First-principles data

PBEsol on HSE06 geometries gives copper on the germanium site in argutite (germania) (charge -2, spin 1/2, about C2h symmetry) a total net spin on copper atoms of 0.70 electrons, a total net spin on germanium atoms of -0.06 electrons and a total net spin on oxygen atoms of 0.36 electrons.